Relaxed structures from a DFT study of an O vacancy near the interface of orthorhombic Hf0.5Zr0.5O2(100) on amorphous Al2O3

They can include metastable forms and reference structures, such as a clean host or a free molecule. Learned potentials proposed many of the starting structures, and made any amorphous part.

A periodic cell (Al54Hf25O180Zr25), relaxed in r2SCAN:
284
Lattice="11.3069 0 0 0.0483 11.343 0 0 0 24.4208" pbc="T T T"
O 7.116 3.963 0.036
O 6.201 1.594 0.082
O 8.626 6.122 0.15
O 3.619 8.187 0.105
O 7.522 8.699 0.105
O 4.494 10.771 0.088
O 1.393 3.411 0.154
O 4.696 4.481 0.215
O 10.083 10.086 0.372
O 8.982 2.173 0.481
O 11.134 6.454 0.507
O 1.821 10.989 0.512
Zr 6.427 11.098 0.942
Zr 4.144 6.389 1.047
Zr 1.914 1.653 1.131
Zr 8.872 4.253 1.141
Zr 11.104 8.325 1.222
Hf 1.08 5.069 1.411
Hf 9.878 0.619 1.541
Hf 5.544 3.042 1.453
Hf 7.552 7.214 1.496
Hf 3.256 9.734 1.458
O 3.792 1.818 1.79
O 8.175 10.947 1.957
O 10.659 4.033 2.059
O 1.552 8.595 2.058
O 5.937 6.158 2.217
O 9.448 7.92 2.407
O 0.419 1.133 2.487
O 2.803 5.636 2.52
O 5.096 10.21 2.463
O 7.316 3.407 2.551
O 6.071 1.214 2.696
O 3.871 7.996 2.725
O 1.639 3.392 2.776
O 8.378 5.67 2.786
O 10.58 10.27 2.855
O 0.382 6.399 3.094
O 7.1 8.538 3.096
O 2.65 10.936 3.119
O 9.398 1.761 3.208
O 4.881 3.932 3.213
Zr 4.357 0.637 3.723
Zr 8.81 9.654 3.706
Zr 11.156 2.887 3.779
Zr 2.122 7.427 3.787
Zr 6.599 5.125 3.861
Hf 7.564 1.84 4.071
Hf 3.078 4.082 4.111
Hf 9.891 6.365 4.07
Hf 5.334 8.652 4.084
Hf 0.81 10.893 4.098
O 3.179 2.017 4.621
O 0.95 8.856 4.643
O 7.724 11.114 4.617
O 10.01 4.333 4.653
O 5.445 6.611 4.688
O 0.153 1.274 5.129
O 2.419 5.821 5.128
O 9.225 8.091 5.084
O 4.694 10.387 5.117
O 6.945 3.526 5.183
O 5.808 1.299 5.37
O 1.317 3.548 5.407
O 8.103 5.826 5.375
O 3.562 8.125 5.38
O 10.374 10.366 5.436
O 8.85 2.014 5.827
O 4.352 4.285 5.84
O 11.136 6.558 5.811
O 6.636 8.847 5.791
O 2.094 11.076 5.836
Zr 1.957 1.783 6.412
Zr 8.758 4.079 6.416
Zr 4.237 6.361 6.41
Zr 11.015 8.626 6.41
Zr 6.518 10.898 6.391
Hf 9.985 0.606 6.731
Hf 5.502 2.87 6.746
Hf 0.976 5.141 6.728
Hf 7.777 7.416 6.705
Hf 3.268 9.694 6.744
O 6.093 6.247 7.243
O 3.793 1.706 7.298
O 10.597 3.979 7.302
O 1.547 8.575 7.298
O 8.326 10.809 7.308
O 0.463 1.1 7.744
O 2.746 5.653 7.721
O 7.27 3.404 7.762
O 9.533 7.939 7.761
O 5.058 10.195 7.792
O 6.157 1.148 8.039
O 8.466 5.663 7.99
O 3.914 7.951 8.006
O 10.654 10.193 8.048
O 1.626 3.381 8.061
O 7.168 8.499 8.431
O 9.411 1.767 8.486
O 4.907 3.968 8.494
O 0.393 6.284 8.458
O 2.692 10.802 8.506
Zr 6.637 5.157 9.018
Zr 2.139 7.38 9.023
Zr 4.402 0.574 9.055
Zr 11.119 2.86 9.062
Zr 8.835 9.697 9.103
Hf 0.831 10.811 9.306
Hf 7.615 1.856 9.419
Hf 3.111 4 9.375
Hf 9.899 6.381 9.356
Hf 5.402 8.569 9.405
O 5.374 6.527 9.827
O 0.954 8.809 9.928
O 3.207 1.962 9.956
O 10.073 4.361 10.002
O 7.731 11.184 9.962
O 0.197 1.179 10.324
O 2.456 5.723 10.26
O 7.031 3.589 10.352
O 9.338 8.098 10.418
O 4.765 10.32 10.489
O 8.073 5.889 10.555
O 5.749 1.351 10.729
O 1.313 3.473 10.73
O 3.537 8.059 10.682
O 10.311 10.429 10.651
O 6.869 8.898 10.951
O 8.899 2.02 11.175
O 4.366 4.222 11.239
O 11.146 6.606 11.193
O 2.137 10.913 11.222
Zr 1.882 1.548 11.55
Zr 8.622 4.157 11.671
Zr 4.112 6.27 11.66
Zr 11.082 8.755 11.663
Zr 6.53 10.854 11.706
Hf 0.818 5.051 11.901
Hf 7.9 7.419 11.968
Hf 3.437 9.53 12.138
Hf 10.018 0.616 12.18
Hf 5.311 2.714 12.24
O 5.92 6.871 12.329
O 10.456 4.135 12.666
O 8.452 10.698 12.721
O 3.398 1.982 12.808
O 2.352 5.944 12.758
O 1.52 8.551 12.828
O 0.386 1.654 12.96
O 7.08 3.358 12.978
O 5.288 9.701 13.048
O 8.313 5.702 13.116
O 9.689 8.092 13.139
O 11.136 10.373 13.127
O 6.027 0.875 13.242
O 3.822 7.712 13.453
O 7.408 8.259 13.845
O 9.41 1.981 13.931
O 1.353 3.9 13.928
Al 5.633 7.875 13.862
O 2.927 10.443 13.95
Al 10.947 2.995 13.961
O 4.406 3.831 14.138
Al 2.122 7.183 14.09
Al 8.667 9.527 14.09
Al 2.88 2.941 14.214
Al 1.227 9.933 14.187
Al 7.882 2.703 14.387
O 0.329 6.424 14.525
Al 7.672 5.741 14.761
O 5.932 6.115 14.79
Al 10.17 7.372 14.759
Al 6.292 0.289 14.878
Al 4.484 5.205 15.201
O 1.677 8.497 15.334
Al 4.025 9.855 15.251
O 7.725 10.545 15.269
O 8.063 4.127 15.438
Al 0.955 4.98 15.426
O 2.765 5.844 15.376
O 10.039 9.073 15.413
O 6.92 1.788 15.502
O 5.26 8.543 15.502
O 2.344 2.188 15.618
O 10.789 3.884 15.602
O 0.809 10.995 15.64
O 8.913 6.605 15.743
O 4.944 11.27 15.869
Al 1.597 0.973 16.507
Al 11.049 9.965 16.596
Al 9.354 3.978 16.675
O 4.446 4.91 16.953
Al 6.117 8.139 17.006
Al 2.382 8.831 16.994
Al 8.217 10.302 16.95
Al 7.295 1.982 17.19
O 1.171 5.241 17.232
O 9.046 2.314 17.288
O 7.846 8.634 17.337
O 6.65 6.456 17.432
O 9.822 10.901 17.425
Al 2.923 5.712 17.453
Al 4.289 10.949 17.557
O 7.279 0.282 17.739
Al 8.563 6.89 17.675
O 2.705 0.51 17.822
O 0.43 1.424 17.762
O 3.112 7.427 17.787
O 0.779 9.225 17.826
O 6.427 3.215 17.927
Al 5.929 4.86 17.914
O 5.314 9.404 17.939
O 8.994 5.087 17.998
Al 10.072 1.187 18.244
O 10.342 7.186 18.23
Al 0.219 5.879 18.59
O 5.036 0.311 19.006
Al 1.608 1.086 19.173
O 3.108 5.367 19.287
Al 0.063 8.367 19.287
Al 6.884 0.12 19.452
O 1.215 7.018 19.493
Al 5.009 9.214 19.643
O 1.673 2.852 19.726
O 5.848 4.953 19.678
O 7.989 6.821 19.715
O 10.186 2.147 19.779
O 10.856 4.762 19.779
Al 3.058 7.249 19.753
O 3.231 9.223 19.848
O 4.999 7.484 19.884
O 8.789 0.2 19.963
Al 9.043 5.146 19.96
O 0.51 11.206 19.98
O 9.834 8.916 20.126
Al 3.047 3.899 20.224
O 4.439 2.844 20.315
O 8.107 3.716 20.313
Al 6.317 6.464 20.345
O 6.804 1.633 20.361
Al 0.085 3.224 20.406
O 6.427 10.033 20.35
O 2.747 0.56 20.492
Al 4.427 1.093 20.452
Al 6.262 3.385 20.457
Al 8.593 1.997 20.631
Al 10.239 10.604 20.655
Al 2.054 10.257 20.75
O 0.826 8.961 20.971
Al 8.914 7.711 21.141
O 9.315 6.001 21.568
O 3.035 7.186 21.801
O 2.512 4.306 21.922
O 4.996 0.306 21.962
O 7.743 8.719 22.033
O 0.216 2.766 22.113
O 6.429 6.261 22.08
Al 6.323 10.312 22.105
O 6.216 3.521 22.273
O 8.732 2.066 22.397
O 0.467 6.356 22.435
Al 0.28 8.115 22.4
O 2.784 10.114 22.416
O 10.28 10.588 22.405
O 5.295 8.904 22.541
Al 2.13 5.91 22.637
Al 3.59 8.565 22.8
Al 1.793 2.99 22.906
O 9.873 8.001 22.889
Al 3.644 0.148 23.117
Al 6.591 7.79 23.108
Al 10.061 6.003 23.288
O 2.737 1.612 23.378
Al 7.279 2.494 23.38
Al 10.184 2.469 23.412
Al 6.051 4.982 23.398
Al 8.849 9.594 23.402
O 7.438 10.886 23.376
O 10.037 4.225 23.766
O 0.82 8.945 23.821
Al 0.252 10.686 23.812
O 11.153 1.103 24.224
O 5.918 6.693 24.329
O 2.421 5.84 24.367

A periodic cell (Al54Hf25O180Zr25, charge +1, net moment 1 μB), relaxed in r2SCAN:
284
Lattice="11.3069 0 0 0.0483 11.343 0 0 0 24.4208" pbc="T T T"
O 6.178 1.605 0.075
O 7.1 3.971 0.064
O 3.612 8.194 0.102
O 7.522 8.691 0.087
O 4.482 10.771 0.064
O 1.396 3.41 0.16
O 4.684 4.491 0.203
O 8.611 6.119 0.162
O 10.077 10.076 0.401
O 8.924 2.165 0.454
O 11.118 6.451 0.507
O 1.815 10.995 0.494
Zr 6.404 11.118 0.94
Zr 1.895 1.648 1.135
Zr 4.137 6.392 1.052
Zr 8.852 4.261 1.163
Zr 11.092 8.314 1.237
Hf 1.069 5.07 1.422
Hf 5.53 3.053 1.451
Hf 7.537 7.221 1.499
Hf 3.244 9.743 1.457
Hf 9.853 0.62 1.552
O 3.775 1.82 1.773
O 8.152 10.95 1.953
O 10.648 4.025 2.057
O 1.542 8.61 2.06
O 5.925 6.159 2.214
O 9.433 7.927 2.417
O 0.406 1.137 2.489
O 2.79 5.642 2.525
O 5.077 10.223 2.454
O 7.301 3.414 2.562
O 6.053 1.224 2.693
O 3.86 8.005 2.722
O 1.625 3.398 2.781
O 8.362 5.679 2.792
O 10.555 10.289 2.866
O 0.364 6.414 3.085
O 7.081 8.544 3.096
O 2.632 10.948 3.11
O 9.379 1.772 3.201
O 4.863 3.937 3.21
Zr 4.342 0.644 3.722
Zr 8.791 9.661 3.715
Zr 11.142 2.892 3.784
Zr 2.111 7.432 3.788
Zr 6.581 5.131 3.867
Hf 7.545 1.848 4.074
Hf 3.064 4.088 4.115
Hf 9.874 6.376 4.077
Hf 5.318 8.657 4.087
Hf 0.796 10.897 4.099
O 3.163 2.021 4.62
O 0.933 8.86 4.641
O 7.705 11.121 4.619
O 9.997 4.341 4.653
O 5.427 6.618 4.688
O 0.137 1.277 5.13
O 2.4 5.827 5.127
O 9.205 8.098 5.094
O 4.68 10.393 5.116
O 6.928 3.533 5.188
O 5.79 1.306 5.366
O 1.302 3.55 5.411
O 8.086 5.835 5.379
O 3.546 8.13 5.382
O 10.356 10.37 5.436
O 8.837 2.02 5.823
O 4.339 4.291 5.838
O 11.117 6.563 5.812
O 6.618 8.851 5.802
O 2.079 11.079 5.836
Zr 1.942 1.785 6.412
Zr 8.744 4.084 6.414
Zr 4.218 6.364 6.413
Zr 11.002 8.632 6.407
Zr 6.498 10.905 6.392
Hf 9.974 0.615 6.726
Hf 5.487 2.874 6.745
Hf 0.954 5.142 6.729
Hf 7.757 7.422 6.715
Hf 3.251 9.696 6.748
O 6.078 6.254 7.247
O 3.777 1.712 7.302
O 10.576 3.977 7.308
O 1.532 8.574 7.297
O 8.314 10.814 7.309
O 0.448 1.105 7.747
O 2.725 5.652 7.714
O 7.258 3.403 7.766
O 9.518 7.949 7.776
O 5.044 10.194 7.799
O 6.143 1.146 8.029
O 8.454 5.665 7.989
O 3.894 7.951 8.013
O 10.655 10.196 8.033
O 1.603 3.381 8.065
O 9.395 1.757 8.49
O 4.892 3.969 8.492
O 0.368 6.289 8.457
O 7.161 8.502 8.464
O 2.677 10.801 8.511
Zr 6.627 5.15 9.016
Zr 2.114 7.38 9.017
Zr 4.383 0.579 9.054
Zr 11.104 2.854 9.068
Zr 8.849 9.714 9.08
Hf 0.816 10.824 9.312
Hf 7.594 1.85 9.417
Hf 3.091 3.993 9.369
Hf 9.874 6.39 9.354
Hf 5.382 8.57 9.407
O 5.356 6.522 9.82
O 0.944 8.816 9.942
O 3.18 1.957 9.956
O 10.078 4.372 10.017
O 7.693 11.161 9.968
O 2.435 5.722 10.244
O 0.191 1.188 10.332
O 7.03 3.586 10.355
O 9.301 8.112 10.448
O 8.06 5.886 10.546
O 4.726 10.317 10.506
O 10.287 10.436 10.62
O 5.73 1.349 10.706
O 3.519 8.044 10.695
O 1.302 3.48 10.752
O 6.762 8.863 11.028
O 8.887 2.017 11.163
O 4.358 4.2 11.215
O 11.121 6.611 11.184
O 2.103 10.918 11.23
Zr 1.873 1.574 11.576
Zr 4.121 6.233 11.619
Zr 8.636 4.15 11.665
Zr 11.043 8.754 11.663
Zr 6.501 10.846 11.689
Hf 0.783 5.069 11.901
Hf 7.901 7.404 11.972
Hf 3.349 9.529 12.102
Hf 9.985 0.612 12.178
Hf 5.321 2.718 12.236
O 5.914 6.772 12.34
O 10.501 4.09 12.694
O 8.418 10.66 12.698
O 3.425 1.914 12.83
O 2.414 5.798 12.752
O 1.504 8.463 12.845
O 0.372 1.61 12.968
O 7.089 3.379 12.969
O 8.362 5.7 13.083
O 11.11 10.372 13.063
O 6.069 0.911 13.192
O 9.725 8.136 13.233
O 5.146 9.788 13.176
O 3.815 7.684 13.511
O 7.37 8.195 13.832
O 9.4 1.971 13.93
Al 5.652 7.654 13.92
Al 10.971 2.943 13.996
Al 2.119 7.053 14.007
O 2.8 10.336 13.974
O 1.446 3.696 14.122
Al 8.589 9.497 14.097
O 4.448 3.754 14.176
Al 1.093 9.923 14.192
Al 2.981 2.768 14.338
Al 7.892 2.743 14.383
O 0.402 6.272 14.383
Al 6.331 0.332 14.81
Al 7.812 5.802 14.756
O 6.01 6.026 14.799
Al 10.44 7.55 14.861
Al 4.224 9.737 14.873
Al 4.533 5.146 15.211
O 7.635 10.544 15.226
O 0.65 8.549 15.313
O 8.12 4.167 15.419
Al 0.985 4.918 15.426
O 2.822 5.876 15.389
O 6.934 1.811 15.497
O 5.326 8.449 15.505
O 10.815 3.854 15.632
O 9.672 9.26 15.594
O 0.758 11.049 15.605
O 9.074 6.66 15.738
O 4.968 11.171 15.707
O 2.727 1.929 15.792
Al 1.809 0.71 16.515
Al 11.172 9.804 16.537
Al 9.379 4.008 16.666
Al 8.447 10.213 16.797
O 4.483 4.904 16.969
Al 6.164 8.131 17.011
Al 7.405 1.934 17.172
O 9.165 2.303 17.223
O 1.207 5.246 17.22
Al 2.96 5.754 17.419
O 6.7 6.451 17.417
O 7.833 8.653 17.416
Al 4.674 11.051 17.424
O 9.993 10.894 17.473
O 2.91 10.954 17.489
Al 8.61 6.92 17.638
O 7.414 0.212 17.686
Al 2.614 9.119 17.691
O 0.744 1.301 17.833
O 6.565 3.219 17.867
Al 6 4.839 17.889
O 3.161 7.436 17.869
O 5.205 9.387 17.891
O 9.029 5.114 17.99
O 0.835 9.28 17.985
Al 10.276 1.203 18.075
O 10.376 7.221 18.209
Al 0.22 5.878 18.556
O 5.164 0.522 18.839
O 3.134 5.335 19.291
Al 0.068 8.336 19.334
Al 6.997 0.115 19.412
Al 1.458 1.169 19.451
O 1.215 6.969 19.514
Al 4.982 9.168 19.62
O 10.275 2.072 19.697
O 5.914 4.936 19.659
O 8 6.822 19.731
O 3.156 9.214 19.654
O 10.841 4.781 19.761
Al 3.048 7.131 19.795
O 1.653 2.889 19.859
O 4.989 7.468 19.914
Al 9.036 5.168 19.955
O 8.744 0.146 20.113
O 9.853 8.892 20.171
O 0.521 11.242 20.214
O 2.858 0.496 20.259
O 6.825 1.636 20.333
O 4.466 2.865 20.336
O 8.185 3.681 20.293
Al 3.074 3.912 20.279
Al 6.334 6.454 20.347
O 6.333 10.08 20.28
Al 4.535 1.117 20.376
Al 0.023 3.277 20.445
Al 6.324 3.388 20.481
Al 8.634 1.954 20.617
Al 2.052 10.238 20.73
Al 10.205 10.579 20.716
O 0.86 8.924 20.98
Al 8.905 7.702 21.169
O 9.309 5.987 21.583
O 3.038 7.192 21.791
O 5.006 0.32 21.914
O 2.528 4.334 21.957
O 7.719 8.756 22
O 0.192 2.791 22.129
O 6.433 6.265 22.081
Al 6.34 10.312 22.069
O 6.28 3.528 22.282
O 2.836 10.125 22.339
O 8.761 2.061 22.381
O 0.456 6.364 22.441
Al 0.253 8.122 22.414
O 5.291 8.911 22.509
O 10.263 10.554 22.454
Al 2.118 5.932 22.66
Al 3.596 8.572 22.809
Al 1.786 3.01 22.912
O 9.842 7.993 22.904
Al 3.673 0.168 23.088
Al 6.582 7.802 23.104
O 2.711 1.601 23.306
Al 10.047 5.998 23.308
Al 7.333 2.488 23.423
Al 10.175 2.472 23.429
Al 6.058 4.985 23.407
Al 8.836 9.603 23.423
O 7.421 10.892 23.374
O 10.023 4.223 23.786
O 0.822 8.948 23.822
Al 0.237 10.684 23.839
O 11.131 1.108 24.241
O 5.905 6.707 24.325
O 2.404 5.858 24.383

A periodic cell (Al54Hf25O180Zr25, charge +1, net moment 1 μB), relaxed in r2SCAN:
284
Lattice="11.3069 0 0 0.0483 11.343 0 0 0 24.4208" pbc="T T T"
O 6.18 1.607 0.083
O 7.096 3.976 0.067
O 3.6 8.208 0.09
O 7.499 8.709 0.09
O 4.477 10.784 0.063
O 1.384 3.42 0.172
O 4.678 4.496 0.206
O 8.606 6.127 0.161
O 8.918 2.167 0.446
O 10.065 10.08 0.388
O 11.111 6.456 0.51
O 1.802 10.998 0.504
Zr 6.401 11.115 0.94
Zr 4.13 6.407 1.044
Zr 1.894 1.654 1.137
Zr 8.85 4.268 1.161
Zr 11.088 8.324 1.229
Hf 1.065 5.08 1.428
Hf 9.852 0.621 1.545
Hf 5.528 3.057 1.452
Hf 7.529 7.227 1.493
Hf 3.238 9.746 1.451
O 3.773 1.826 1.78
O 8.152 10.955 1.95
O 10.644 4.028 2.058
O 1.54 8.606 2.056
O 5.921 6.163 2.215
O 9.433 7.931 2.411
O 0.402 1.143 2.488
O 2.793 5.646 2.528
O 5.075 10.225 2.451
O 7.302 3.417 2.562
O 6.053 1.226 2.696
O 3.861 8.009 2.717
O 1.623 3.404 2.787
O 8.361 5.685 2.79
O 10.559 10.29 2.856
O 0.367 6.411 3.092
O 7.083 8.549 3.094
O 2.633 10.952 3.111
O 9.379 1.773 3.198
O 4.867 3.938 3.217
Zr 4.343 0.647 3.721
Zr 8.795 9.662 3.709
Zr 11.141 2.894 3.784
Zr 2.114 7.435 3.786
Zr 6.583 5.134 3.864
Hf 7.547 1.852 4.073
Hf 3.066 4.092 4.116
Hf 9.875 6.377 4.075
Hf 5.32 8.661 4.083
Hf 0.797 10.901 4.095
O 3.168 2.026 4.622
O 0.938 8.864 4.637
O 7.709 11.124 4.615
O 9.997 4.343 4.653
O 5.434 6.622 4.691
O 0.143 1.281 5.131
O 2.407 5.831 5.135
O 9.212 8.101 5.088
O 4.685 10.396 5.114
O 6.934 3.537 5.19
O 5.796 1.309 5.37
O 1.307 3.554 5.415
O 8.091 5.837 5.379
O 3.552 8.134 5.377
O 10.361 10.374 5.43
O 8.843 2.024 5.823
O 4.343 4.295 5.846
O 11.124 6.564 5.812
O 6.623 8.853 5.797
O 2.085 11.082 5.833
Zr 1.953 1.788 6.41
Zr 8.751 4.087 6.414
Zr 4.227 6.369 6.412
Zr 11.012 8.634 6.401
Zr 6.508 10.907 6.388
Hf 9.983 0.618 6.722
Hf 5.497 2.879 6.747
Hf 0.968 5.148 6.73
Hf 7.764 7.425 6.709
Hf 3.26 9.702 6.742
O 3.788 1.716 7.301
O 10.587 3.985 7.306
O 6.083 6.256 7.252
O 1.545 8.573 7.291
O 8.324 10.816 7.302
O 0.459 1.11 7.749
O 2.742 5.654 7.731
O 7.267 3.408 7.769
O 9.528 7.948 7.762
O 5.054 10.2 7.795
O 6.155 1.151 8.034
O 8.458 5.67 7.991
O 3.905 7.956 8.008
O 10.665 10.2 8.028
O 1.619 3.387 8.069
O 9.408 1.763 8.488
O 4.906 3.967 8.507
O 0.386 6.292 8.456
O 7.171 8.507 8.454
O 2.69 10.811 8.501
Zr 4.398 0.584 9.048
Zr 6.634 5.155 9.024
Zr 2.13 7.387 9.015
Zr 11.116 2.861 9.064
Zr 8.861 9.713 9.073
Hf 9.889 6.388 9.343
Hf 0.83 10.837 9.303
Hf 7.609 1.858 9.416
Hf 3.104 4.005 9.377
Hf 5.395 8.57 9.402
O 5.367 6.528 9.835
O 0.956 8.822 9.92
O 3.207 1.97 9.957
O 10.086 4.367 10.01
O 7.719 11.17 9.96
O 0.198 1.198 10.34
O 2.442 5.729 10.277
O 7.044 3.589 10.362
O 9.317 8.109 10.417
O 4.75 10.325 10.503
O 8.082 5.876 10.552
O 10.314 10.438 10.621
O 5.743 1.353 10.719
O 3.53 8.057 10.691
O 1.329 3.482 10.751
O 6.788 8.871 11.009
O 8.904 2.019 11.171
O 11.152 6.615 11.169
O 2.113 10.927 11.194
O 4.358 4.225 11.258
Zr 1.899 1.575 11.568
Zr 11.078 8.758 11.642
Zr 8.661 4.147 11.669
Zr 4.108 6.267 11.658
Zr 6.537 10.858 11.686
Hf 0.846 5.093 11.885
Hf 7.903 7.407 11.948
Hf 3.395 9.568 12.091
Hf 10.031 0.617 12.169
Hf 5.327 2.722 12.244
O 5.923 6.786 12.347
O 10.539 4.133 12.687
O 8.46 10.666 12.687
O 3.44 1.923 12.832
O 2.379 5.925 12.811
O 1.52 8.53 12.824
O 0.409 1.622 12.974
O 7.093 3.396 12.978
O 8.365 5.693 13.109
O 9.706 8.059 13.125
O 11.108 10.345 13.102
O 6.154 0.916 13.203
O 5.215 9.824 13.168
O 3.852 7.765 13.523
O 7.411 8.24 13.799
O 9.435 1.979 13.9
Al 5.695 7.681 13.92
O 2.872 10.471 13.894
Al 10.994 2.972 13.984
O 1.453 3.748 14.116
Al 2.14 7.201 14.136
Al 8.704 9.485 14.05
O 4.437 3.73 14.218
Al 1.203 9.925 14.164
Al 2.961 2.756 14.348
Al 7.897 2.676 14.352
O 0.361 6.386 14.525
Al 7.713 5.667 14.745
Al 10.185 7.322 14.738
Al 6.411 0.255 14.801
O 5.963 6.01 14.79
Al 4.262 9.756 14.854
Al 4.49 5.136 15.231
O 7.812 10.518 15.241
O 8.097 4.075 15.43
Al 0.994 4.954 15.448
O 2.806 5.871 15.407
O 1.589 8.541 15.37
O 10.009 9.011 15.411
O 6.984 1.742 15.488
O 5.418 8.471 15.495
O 10.809 3.874 15.626
O 0.712 10.98 15.583
O 8.924 6.562 15.73
O 5.055 11.152 15.729
O 2.632 1.901 15.779
Al 1.754 0.662 16.516
Al 11.055 9.873 16.562
Al 9.373 3.97 16.673
Al 8.281 10.267 16.922
O 4.457 4.919 16.99
Al 6.17 8.103 17.021
Al 2.398 8.943 16.984
Al 7.368 1.955 17.162
O 1.205 5.236 17.244
O 9.134 2.28 17.274
O 2.838 10.793 17.349
Al 2.947 5.784 17.447
O 6.685 6.429 17.434
O 7.876 8.621 17.363
Al 4.599 10.934 17.421
O 9.875 10.882 17.416
O 7.314 0.241 17.705
Al 8.583 6.865 17.652
O 0.664 1.226 17.831
O 3.099 7.511 17.79
O 6.499 3.208 17.855
Al 5.964 4.833 17.912
O 0.755 9.214 17.85
O 5.304 9.368 17.926
O 9.001 5.07 17.992
Al 10.192 1.161 18.167
O 10.339 7.179 18.208
Al 0.22 5.884 18.567
O 5.065 0.464 18.849
O 3.127 5.403 19.294
Al 0.044 8.347 19.286
Al 6.916 0.14 19.424
Al 1.359 1.194 19.468
O 1.204 7.004 19.491
Al 4.993 9.159 19.642
O 10.306 2.113 19.734
O 5.894 4.911 19.678
O 7.989 6.802 19.723
O 1.639 2.924 19.826
O 10.828 4.812 19.78
Al 3.033 7.255 19.772
O 5.011 7.442 19.858
O 3.242 9.176 19.903
O 8.784 0.197 19.976
Al 9.021 5.163 19.957
O 9.811 8.893 20.132
O 2.766 0.511 20.243
O 0.459 11.215 20.173
O 6.816 1.633 20.347
O 4.433 2.861 20.33
O 8.162 3.679 20.29
Al 3.066 3.954 20.258
Al 6.32 6.436 20.348
O 6.356 10.086 20.305
Al 4.433 1.109 20.36
Al 0.037 3.328 20.472
Al 6.295 3.37 20.503
Al 8.634 1.973 20.609
Al 2.042 10.225 20.724
Al 10.172 10.563 20.703
O 0.811 8.934 20.961
Al 8.891 7.695 21.163
O 9.283 5.98 21.589
O 3.016 7.203 21.81
O 4.941 0.324 21.895
O 2.523 4.345 21.949
O 7.706 8.735 22.005
O 0.204 2.807 22.141
O 6.404 6.262 22.085
Al 6.286 10.338 22.078
O 6.268 3.517 22.295
O 8.761 2.057 22.374
O 0.444 6.351 22.439
Al 0.249 8.11 22.399
O 2.751 10.167 22.389
O 10.214 10.565 22.44
O 5.262 8.924 22.504
Al 2.114 5.941 22.661
Al 3.555 8.603 22.788
Al 1.792 3.034 22.927
O 9.838 7.993 22.886
Al 3.636 0.179 23.104
Al 6.553 7.809 23.096
O 2.709 1.627 23.335
Al 10.036 6.001 23.305
Al 7.338 2.486 23.433
Al 10.174 2.475 23.425
Al 6.048 4.984 23.41
Al 8.813 9.601 23.41
O 7.396 10.9 23.357
O 10.011 4.225 23.783
O 0.801 8.947 23.81
Al 0.226 10.683 23.82
O 11.125 1.106 24.23
O 5.901 6.714 24.33
O 2.397 5.86 24.387
